We ran RPBE on rescaled PBEsol geometries on a free-standing (0001) slab, 1.19 nm thick, of hexagonal cobalt (P63/mmc) (6 atomic layers thick, top surface covered by an ordered oxygen overlayer at 9.6 atoms nm⁻², T = 300 K, current ∥ [1-100]) (remark: not checked against measurements; for the clean film: a lower magnetic state may have been missed) and found that its G_bal/G_bal,clean along the same crystal direction is 0.850.